At the PET-OMat-S+D3(BJ) (machine-learned potential) level, neutral Ga<sub>Se</sub> (site 6 of 6) in In<sub>7</sub>GaTe<sub>2</sub>Se<sub>6</sub> (P3m1, trigonal) (48-atom cell, from the pure elements) shows a defect formation energy of 2.72 eV.

At the PET-OMat-S (machine-learned potential) level, neutral V<sub>Ni</sub> (site 1 of 5) in FeNi<sub>14</sub>Si (P4/mmm, tetragonal) (32-atom cell, from the pure elements) shows a defect formation energy of 1.43 eV.

At the PET-OMAD-S (machine-learned potential) level, neutral Ca<sub>Mg</sub> in CaMgSn<sub>6</sub> (P4/mmm, tetragonal) (32-atom cell, from the pure elements) shows a defect formation energy of -1.55 eV.

According to rev-vdW-DF2, neutral V<sub>In</sub> (site 3 of 5) in Ba<sub>2</sub>AgIn<sub>7</sub> (P-4m2, tetragonal) (30-atom cell, from the pure elements) (remark: doubtful: it includes the strain energy of another functional's geometry) has a defect formation energy of 0.67 eV.

According to DFT-LDA, neutral V<sub>O</sub> (4-fold site) in RuAgO<sub>3</sub> (Pmmm, orthorhombic) (30-atom cell, from the pure elements) (remark: doubtful: it includes the strain energy of another functional's geometry) has a defect formation energy of 3.20 eV.

At the HSE06 hybrid DFT level, neutral V<sub>Ti</sub> (site 2 of 3) in NbTi<sub>5</sub>O<sub>12</sub> (C2/m, monoclinic) (36-atom cell, from the pure elements) (remark: doubtful: it includes the strain energy of another functional's geometry) shows a defect formation energy of 10.95 eV.

According to DFT (PBEsol), neutral Al<sub>In</sub> (site 2 of 3) in In<sub>3</sub>Ga<sub>2</sub>Al<sub>3</sub>As<sub>8</sub> (Cm, monoclinic) (48-atom cell, from the pure elements) (remark: doubtful: it relaxed to a cell whose proportions differ from the given one's by over 8%) has a defect formation energy of -0.63 eV.

At the r2SCAN meta-GGA level, neutral V<sub>Ga</sub> (site 2 of 3) in Ga<sub>6</sub>PAs<sub>5</sub> (P-4m2, tetragonal) (24-atom cell, from the pure elements) shows a defect formation energy of 3.77 eV.

At the DFT (PBEsol) level, neutral In<sub>Sb</sub> (next to 4 In) in In<sub>3</sub>AlAs<sub>2</sub>Sb<sub>2</sub> (Pmm2, orthorhombic) (32-atom cell, from the pure elements) shows a defect formation energy of 1.19 eV.

At the PBEsol+D3 level, neutral V<sub>Se</sub> (site 2 of 5) in Cd<sub>2</sub>Zn<sub>3</sub>Se<sub>5</sub> (R3m, rhombohedral) (40-atom cell, from the pure elements) (remark: doubtful: it includes the strain energy of another functional's geometry) shows a defect formation energy of 4.11 eV.

According to DFT (PBEsol), neutral V<sub>Zn</sub> (site 2 of 2) in MgZnO<sub>2</sub> (Cmmm, orthorhombic) (24-atom cell, from the pure elements) has a defect formation energy of 4.24 eV.

At the DFT-LDA level, neutral Ga<sub>Al</sub> (site 1 of 2) in GaAlSb<sub>2</sub> (C222, orthorhombic) (24-atom cell, from the pure elements) (remark: doubtful: it includes the strain energy of another functional's geometry) shows a defect formation energy of 0.05 eV.

At the mBEEF level, neutral V<sub>Ag</sub> (5-fold site) in Ca<sub>2</sub>MgAg<sub>3</sub>Al<sub>4</sub> (P-4m2, tetragonal) (30-atom cell, from the pure elements) (remark: doubtful: it includes the strain energy of another functional's geometry) shows a defect formation energy of 1.50 eV.

According to SevenNet-0 (machine-learned potential), neutral V<sub>Pd</sub> (11-fold site) in Pd<sub>3</sub>Ni<sub>3</sub>Ag<sub>2</sub>Sn<sub>4</sub> (P2/m, monoclinic) (24-atom cell, from the pure elements) has a defect formation energy of 0.59 eV.

At the HSE06 hybrid DFT level, a neutral Ar interstitial in YRhAu2 (P4/mmm) (32-atom cell, from the pure elements) (remark: doubtful: it includes the strain energy of another functional's geometry) shows a defect formation energy of 7.37 eV.

According to BEEF-vdW, neutral N<sub>C</sub> (site 1 of 2) in Ti<sub>2</sub>CN (P-1, triclinic) (24-atom cell, from the pure elements) (remark: doubtful: it includes the strain energy of another functional's geometry) has a defect formation energy of -1.53 eV.